Computed values

Within SevenNet-l3i5 (machine-learned potential), Ga4Li4S3Se5 (P3m1) (remark: doubtful: it includes the strain energy of another functional's geometry) is found to have a formation energy of -0.60 eV/atom.